| Compound | Case | Method | Shortest adsorbate-surface H(ads)···Si(surf) contact (non-bonded) [angstrom] |
|---|---|---|---|
| RuCp2 adsorbed on α-cristobalite SiO2(101) with 4.9 Si-H per nm² | coverage 0.61 per nm², intact | r²SCAN+rVV10 | 3.04 |